First-principles data

crystal & symmetry & case & functional & remark & strain-induced change in formation energy of the defect in charge state +1 with the Fermi level at the valence band maximum, most favourable orientation, (001) biaxial strain of +2% [meV] \\
\hline
zinc-blende ZnSe & F-43m & Au on Zn's site, in its lowest form at each charge & hybrid DFT (HSE06) & a charge isn't stable at this strain; not checked against measurements & -16 \\
cubic indium sesquioxide & - & Ga on the In site paired with Mo on the In site, minimum-energy configuration at every charge state & hybrid DFT (HSE06) & the supercell may bias an open shell's anisotropy; a charge isn't stable at this strain; not checked against measurements & 259 \\